First-principles data

A neutral H interstitial in V6CrGe (Pm-3) (32-atom cell, from the pure elements) was studied in LDA (remark: doubtful: it includes the strain energy of another functional's geometry), where its formation energy equals -0.7 eV.